Simulation summary

crystal, symmetry, system, method, 3D migration barrier [eV]
Pb4ZrTi3O12, I4mm, "Pb migration by the interstitial mechanism, charge: 2, path: the easiest that leads in all three directions", r2SCAN on a learned potential's paths, 0.75
orthorhombic lanthanum tritelluride, "Cmcm, #63", "La_i migration, path: the easiest that leads in all three directions", r2SCAN+rVV10 on a learned potential's paths, 4.25